DFT results

One HCl molecule in hydrogenated a-Si containing 10 atomic percent hydrogen (represented by H12Si108) (at one cell's lowest site, centred 2.2 Å from the nearest atom of the undisturbed glass, closest contact H to H 2.34 Å) was studied in r2SCAN on r2SCAN+rVV10 geometries (remark: not checked against measurements; a learned potential made the glass; for the intact gas, which may also react with the glass), where its binding energy of the dissolved species in the host (free gas as zero, negative if bound) equals 0.32 eV.
an O vacancy near the interface between amorphous Al2O3 and bixbyite In2O3(001), Al2O3 on top (7.3 Å into the bixbyite In2O3 from interface 1) was studied in r2SCAN (remark: one site in one model; shallow levels aren't counted), where its energetically favoured charge state throughout the energy gap of In2O3 in the bixbyite structure equals 2 e.
Within r2SCAN+rVV10, layered hexagonal (held flat) GaN with Gd on 16.7% of the cation sites (stress-free, one quasi-random Ga40Gd8N48 cell) is found to have an average Bader charge of Ga of 1.66 e, an average Bader charge of Gd of 1.91 e and an average Bader charge of N of -1.70 e.
the gas-phase reaction HfCl4 + SiF(OH)(OSiH3)2 → Hf(OSiF(OSiH3)2)Cl3 + HCl (second reactant: a molecular model of a silanol beside a fluoride; surface modeled: silica) was studied in ωB97X-D3(BJ) (remark: another of the model's groups binds in the highest saddle, which may lie too low), where its Δ‡S at 298 K and 1 bar (singlet PES, referenced to separated reactants) equals -215.3 J/(mol K) and its change in zero-point energy on going from the free reactants to the singlet transition state equals -5.2 kJ/mol.
Within ωB97M-V//ωB97X-D3(BJ), the gas-phase dissociative electron attachment e⁻ + NbO2Br → NbO2 + Br⁻ (remark: not checked against measurements) is found to have a reaction threshold energy from thermochemistry at 0 K of 0.85 eV.
Within r2SCAN+rVV10, Ca- and Mo-codoped o-ZrO2 (Pca2₁), Ca at 3.12% and Mo at 3.12% of the cation sublattice (stress-free, one quasi-random Zr30CaMoO64 cell) is found to have an effective coordination number (ECN) of Ca of 6.8, a mean Ca bond length of 2.302 Å, an effective coordination number (ECN) of Zr of 6.7, a mean Zr bond length of 2.143 Å, an effective coordination number (ECN) of Mo of 5.9 and a mean Mo bond length of 1.955 Å.
Within LAK ΔSCF on r2SCAN geometries, an O atom (of a hydroxyl; neighbours Zn at 2.14 Å (which has 5 O), In at 2.15 Å (6 O), In at 2.57 Å (6 O); H at 0.979 Å; 0.98 Å from the defect) at interstitial H (charge +1; as a hydroxyl; nearest metals Zn at 2.4 Å, In at 2.5 Å, In at 2.7 Å, Ga at 3.0 Å and In at 3.0 Å) in non-crystalline In–Ga–Zn oxide with [In]:[Ga]:[Zn] = 3:1:2 (remark: a learned potential made the glass; without the cell's charged background, about 0.2 eV higher per unit of positive charge) is found to have an O 1s core-level shift (CLS) from the mean O binding energy in the pristine film of 1.04 eV.
Within ωB97M-V without VV10//ωB97X-D3(BJ), gaseous acnac (name: the neutral radical of the 4-methylamino-3-penten-2-onato ligand) (remark: not checked against measurements) is found to have an orientationally averaged static electronic polarizability of 13.9 Å^3.
The reaction O-H* + HfI4 → O-HfI3* + HI on SiOCH model surface of methylated a-SiO2 (2.8 Si-CH3/nm², 1.4 OH/nm²) (1.45 nm² cell) was studied in r2SCAN+rVV10 (remark: one patch of a glass that a learned potential made; the slab may have a lower form), where its atoms-in-molecules (AIM) charge of the reacting O atom at the transition state equals -1.45 e, its atoms-in-molecules (AIM) charge of the reacting H atom at the transition state equals 0.29 e, its atoms-in-molecules (AIM) charge of the reacting Hf atom at the transition state equals 2.19 e and its atoms-in-molecules (AIM) charge of the reacting I atom at the transition state equals -0.30 e.
Within RPBE-D3//r2SCAN+rVV10, benzene adsorbed on β-Si3N4(0001) with 6.0 NH2 and 6.0 NH per nm² (coverage 0.67 per nm², intact) (remark: not checked against measurements) is found to have an E_ads (negative for stable adsorption) of -0.39 eV.
Within DD-PBE0 on HSE06 geometries, the point defect Ga_i in 3C-GaP (charge +2, spin 1/2, about Td symmetry, nucleus: P with 4 Ga at 2.33 to 2.37 Å, 4.57 Å from the atom with the most spin, mean of 12 alike) is found to have a spin-up minus spin-down electron count in the atom's Voronoi cell of 0.007 electrons.
Within CCSD(T)//PBE0-D3(BJ), the gas-phase reaction SnCl4(py) → SnCl4 + pyridine (py: pyridine) (remark: not checked against measurements) is found to have a BDE at 298 K of 63.7 kJ/mol.
Within RPBE+D4, interstitial F at the coincidence interface of Si-terminated CoSi2(111) with two sheets of graphene (one solute atom per 1.10 nm², matched at 3:7 surface cells, rotated by 10.9°, graphene strained by 0.1% and 0.1%) (remark: the same calculation in r2SCAN missed its lab check; an idealized interface, with no sites tried inside the graphene) is found to have a segregation-induced change in the ideal work of separation per solute atom left on the graphene side (Rice-Wang, negative = embrittling) of 2.53 eV.
The reaction MoCl5 → MoCl4* + Cl* at a full inhibitor layer of aniline (bound by aniline + OH* → C6H6N* + H2O; 4.5 per nm²) on amorphous Al2O3 with 7.2 OH per nm² (1.11 nm² cell) was studied in rev-vdW-DF2//r2SCAN+rVV10 (remark: not checked against measurements; a structure isn't fully relaxed; from a constrained structure, not a true saddle; one patch of a glass that a learned potential made; the slab has a lower form), where its TS energy relative to separated reactants equals 3.44 eV, its surface reaction barrier starting from the adsorbed state equals 4.01 eV and its E_TS(inhibited) − E_TS(uninhibited), each at its best site equals 4.86 eV.
Within ωB97M-V//ωB97X-D3(BJ), the gas-phase dissociative ionization e⁻ + Hf(NH2)2(NMe2) → Hf(NH2)2⁺ + NMe2 + 2 e⁻ (remark: not checked against measurements) is found to have a reaction threshold energy from thermochemistry at 0 K of 10.06 eV.
a •C≡Si3 center with H added close to the SiO2/4H-SiC{0001} interface of model 3 (0.9 Å into the 4H-SiC from interface 2, the C face, (000-1), of 4H-SiC against SiO2) was studied in HSE06 (remark: one site in one model; a lower structure may be missing; this method missed its lab check), where its detachment energy of hydrogen as a free atom, with the charge state staying at 0 equals 4.46 eV, its E_bind relative to an isolated H atom (Fermi energy at the 4H-SiC VBM, positive for exothermic binding) equals 4.46 eV, its energy gain on capture of a neutral H atom from vacuum (Fermi level at the centre of the 4H-SiC gap, positive if exothermic) equals 4.46 eV and its H binding energy relative to the gas-phase atom (positive when bound, electron chemical potential at the 4H-SiC CBM) equals 3.04 eV.
the reaction Mo((CH3)3CN)2Cl2(g) + 3/4 (CH3)2NNH2(g) → Mo(s) + 5/2 CH3C(CH3)NH(g) + 3/4 CH3NCH2(g) + 1/4 CH3CN(g) + 2 HCl(g) was studied in RPBE//rev-vdW-DF2 (remark: this method missed its lab check, putting depositions too far uphill), where its reaction energy without zero-point or thermal corrections equals 2.29 eV, its Gibbs free energy change at 200 °C for gaseous reactants and products each at 1 bar equals -0.99 eV, its Gibbs free energy change at 300 °C for gaseous reactants and products each at 1 bar equals -1.59 eV and its Gibbs free energy change at 400 °C for gaseous reactants and products each at 1 bar equals -2.19 eV.
Within r2SCAN on HSE06 geometries, the point defect Ta_Si in Si-I (charge -1, spin 1, about Td symmetry, nucleus: Ta with 4 Si at 2.49 Å, part of the defect and with the most spin) (remark: transition-metal guests' couplings missed their lab check; the orbital term is left out, and may be large; the isotropic part lacks core polarization; in a test radical the isotropic part was over 25% off the all-electron value) is found to have an anisotropic hf constant b(¹⁸¹Ta) (defined by A∥ = a + 2b) of 0.00 MHz.
the surface dissociation step CHCCHC(ad) → 2 CHC(ad) on ruthenium(0001) was studied in harmonic transition-state theory on r2SCAN+rVV10//rev-vdW-DF2 (remark: the same calculation in rev-vdW-DF2 missed its lab check on barriers), where its log10 of the rate constant of the forward reaction in s⁻¹ at 200 °C equals 1.0, its log10 of the rate constant of the forward reaction in s⁻¹ at 300 °C equals 3.2, its log10 of the rate constant of the forward reaction in s⁻¹ at 400 °C equals 4.8 and its log10(k_rev/s⁻¹) at 300 °C, per site at unit coverages equals 1.1.
Zn in place of one Al atom in the top plane of the Al/Ir-terminated IrAl(110) surface was studied in rev-vdW-DF2, where its height h of Zn above the top atoms of the bare surface equals 0.17 Å, its off-site displacement of Zn equals 0.17 Å, its Zn–Ir NN distance equals 2.66 Å, its Zn–Al NN distance equals 3.00 Å, its Bader charge on Zn equals 0.39 e and its maximal displacement magnitude among host atoms equals 0.04 Å.
Within RPBE, the hop of a host Re atom into an adjacent Re vacancy in AlRe2 (space group I4/mmm) (2.98 Å jump with fractional vector -1, 0, 0) (remark: not checked against measurements) is found to have a migration barrier of 4.95 eV.
wurtzite AlN with 8.33% Y on the cation sublattice, the Y atoms occupying only every other basal plane (stress-free, Al44Y4N48 cell, lowest unconstrained path found for polarization reversal in 48 formula units) was studied in HSE06 on r2SCAN+rVV10 geometries (remark: not checked against measurements), where its ferroelectric switching barrier equals 78.6 meV per formula unit.
Within r2SCAN ΔSCF, O on N's site next to P on N's site in wurtzite GaN (space group P63mc) (charge +1, atom: Ga with 2 N at 1.91 Å, 1 O at 2.02 Å and 1 P at 2.20 Å, 2.0 Å from the defect) (remark: such values missed their lab check, which had only other elements) is found to have a Ga 2p core-level binding energy shift from the defect-free crystal of 0.77 eV, an initial-state contribution to the Ga 2p core-level shift relative to the perfect crystal of 0.92 eV and a final-state relaxation contribution to the Ga 2p BE shift from the perfect-lattice value of -0.15 eV.
Within r2SCAN+rVV10//rev-vdW-DF2, the dissociation of adsorbed CHOH into adsorbed COH and H on the Al/Ni-terminated NiAl(110) surface (remark: the same calculation in rev-vdW-DF2 missed its lab check) is found to have an energy barrier for the surface reaction from the adsorbed initial state of 0.71 eV.